Calculated properties

| crystal | case | method | remark | result |
|---|---|---|---|---|
| melt-quenched amorphous InGaZnO$_4$ (quench rate 3 K/ps) | In atom (neighbours O at 2.06, 2.10, 2.16, 2.28 and 2.29 Å; H at 1.95 Å; nearest metal Ga at 2.99 Å; 1.95 Å from the defect) at an O vacancy holding one H (charge +1; as H on metal; the missing O was bonded to 3 In and 1 Zn; nearest metals In at 2.1 Å, In at 2.1 Å, In at 2.5 Å, Zn at 2.7 Å and Ga at 3.1 Å) | DFT-r2SCAN | not checked against measurements; a learned potential made the glass; without the cell's charged background, about 0.2 eV higher per unit of positive charge; with the core hole its sign may differ | initial-state In 1s core-level binding energy shift relative to the In average in the defect-free film -0.14 eV; initial-state contribution to the In 1s binding energy shift, referenced to the same atom with no defect present 0.35 eV |
| amorphous SiO2 with 4.1 OH per nm² | GeH4 adsorbed, 1.45 nm² cell, gas at 10 Pa | transition-state theory on ωB97M-V//r²SCAN+rVV10 | not checked against measurements; one patch of a glass that a learned potential made; the reference surface relaxed to a lower form; the slab has a lower form | log10(equilibrium coverage) of the molecularly adsorbed species at 250 °C, as a fraction of sites and with reactions neglected -7.4 |
| elementary step NH$_2$N* + * → NH$_2$* + N* on Ru(10$\bar{1}$1) | - | harmonic transition-state theory on rev-vdW-DF2 | this method missed its lab check on barriers | log₁₀ of the forward rate constant k$_f$ (s⁻¹) at 200 °C 7.0; log₁₀ of the forward rate constant k$_f$ (s⁻¹) at 300 °C 7.9; log₁₀ of the forward rate constant k$_f$ (s⁻¹) at 400 °C 8.6; log10 of the reverse reaction rate per site in s⁻¹ at unit coverages and 300 °C -7.2 |
| amorphous InGaZnO_x (In/Ga/Zn molar ratio 2/1/1) | O atom (bonded to 3 Ga; 3.17 Å from the defect) at an O vacancy holding one H (charge -1; as H on metal; the missing O was bonded to 2 Ga and 1 Zn; nearest metals Ga at 1.7 Å, Ga at 1.9 Å, Zn at 2.4 Å, Ga at 2.6 Å and Ga at 3.7 Å) | LAK on r²SCAN geometries | such values missed their lab check; a learned potential made the glass; the structure isn't a minimum in HSE06; metals trap two of the electrons, and in HSE06 such forms are almost never as stable as charge +1 | NQCC C_Q for ¹⁷O 5.44 MHz |
| OH-covered monoclinic HfO$_2$($\bar{1}$11) (2.3 terminal OH nm⁻², 2.3 bridging OH nm⁻²) | band of the umbrella of CH3 bonded to Si (3 modes per cell) at the reacting site after the step O-H* + SiMe3Cl → O-SiMe3* + HCl, 1.3 nm² cell | r²SCAN+rVV10 | such values missed their lab check in r2SCAN+rVV10; the product may have lower forms | harmonic vibrational frequency (intensity-weighted average) 1252 cm⁻¹; harmonic frequency with H replaced by D 998 cm⁻¹ |
| Si | Ge-N pair (Ge$_\text{Si}$–N$_\text{Si}$), charge 0, spin 1/2, about C3v symmetry, nucleus: Si with 4 Si at 2.35 Å, 3.77 Å from the atom with the most spin, mean of 3 alike | DD-PBE0 on HSE06 geometries | sensitive to the k-mesh | local spin population from Voronoi analysis 0.035 electrons |